rock-salt magnesium oxide, Tc replacing Mg (Tc_Mg), charge +3, spin 1, about D4h symmetry, nucleus: Mg with 6 O at 2.03 to 2.18 Å, 3.06 Å from the atom with the most spin, mean of 8 alike | r²SCAN on HSE06 geometries | ²⁵Mg quadrupolar coupling constant CQ -2.85 MHz | Voronoi spin population of the atom 0.004 electrons